OsTaSb (#216), element: Sb; PBEsol, harmonic; one-dimensional root mean square displacement of antimony atoms at 298 K (PBEsol): 0.060 angstrom
ordered Ta0.5Nb0.5S2 (#187); LDA; magnetic moment per atom: 0.00 μB per atom
KBaBi2O6 (Fm-3m); r²SCAN; formation energy: -1.66 eV per atom
CdRh3Lu2 (#123); r²SCAN; magnetic moment per atom: 0.00 μB per atom
Ga2GeI8 (#12); rev-vdW-DF2; crystallographic density D_x: 4.65 g/cc; energy relative to competing phases: 8 meV/atom
SnTl2As2Se6 (#147); r2SCAN+rVV10; frequency of the softest optical mode at the Brillouin-zone center: 30 cm^-1; maximum phonon frequency ω_max: 281 cm^-1
Be2MgP2 (#164), Li_Mg; a hydrogen-like model (on r2SCAN's band mass) (remark: a hydrogen-like estimate); acceptor CTL w.r.t. VBM: 0.03 eV; distance of the deepest charge transition level from the closer band edge: 0.03 eV
FeMnLi2O4 (#119); r2SCAN+U; crystallographic density D_x: 4.39 g/cc; energy relative to competing phases: 30 meV/atom